Calculated properties

Task: estimate the optB88-vdW//rev-vdW-DF2 result for SiHCl3(ads) on Mo3Si(110) (Si-term., 3.0 CO/nm² preadsorbed) (1.35 nm² cell) (remark: the same calculation in rev-vdW-DF2 missed its lab check on clean surfaces).
Answer: adsorption energy (negative values indicate binding) -0.66 eV and adsorption energy difference from the bare surface (positive if weaker) -0.10 eV

Q: What does r2SCAN+rVV10//rev-vdW-DF2 give for RhCl3 adsorbed on Rh(111) precovered with 7.9 NH per nm² (1.01 nm² cell) (remark: the same calculation in rev-vdW-DF2 missed its lab check on clean surfaces; the slab's lower magnetic state isn't used)?
A: The adsorption energy (negative values indicate binding) is -4.04 eV.

Task: estimate the ωB97M-V//r2SCAN+rVV10 result for Pt(MeCp)Me3 adsorbed on bare β-Si3N4(0001) (coverage 0.67 per nm², intact) (remark: not checked against measurements; partly dissociated, with a bond stretched by over 18%; the surface is metastable, as it has a lower form; at best metastable, as a reacted form is lower in r2SCAN+rVV10).
Answer: E_ads (negative for stable adsorption) -2.45 eV

Q: What does r2SCAN+rVV10//rev-vdW-DF2 give for PF3 adsorbed on Ni-terminated δ-Ni2Si(100) (axes b < a < c) precovered with 1.9 PF3 per nm² (1.05 nm² cell) (remark: the same calculation in rev-vdW-DF2 missed its lab check on clean surfaces)?
A: The adsorption energy (negative values indicate binding) is -2.02 eV and the adsorption energy difference from the bare surface (positive if weaker) is -0.05 eV.